Simulation summary

With r2SCAN, we obtain for hexagonal Y$_{3}$Ni$_{2}$RhIn$_{3}$ (P$\bar{6}$2m) an enthalpy of formation of -0.61 eV atom⁻¹.
Calculations on trigonal Tl$_{2}$TcF$_{6}$ (P$\bar{3}$m1) with r2SCAN yield a V$_{zz}$ at the Tl nucleus of 0.49 ×10²¹ V/m², a quadrupole asymmetry parameter for thallium of 0.01, a V$_{zz}$ at the Tc nucleus of 1.73 ×10²¹ V/m², a quadrupole asymmetry parameter for technetium of 0.00, a size of the Tc NMR quadrupolar coupling C$_{Q}$ of 5.41 MHz and a highest pure quadrupole resonance frequency of technetium of 0.902 MHz.